DFT results

[WC] β-Si₃N₄, neutral N-site vacancy (site 2 of 2), 28-atom cell: total spin moment per cell = 1 Bohr magnetons, largest local magnetic moment (spin contribution) = 0.200 Bohr magnetons